When In₂S₃ in No. 109 (element: In) is calculated with PBEsol, harmonic, the PBEsol rms displacement of In along one axis at 298 K is 0.157 Å.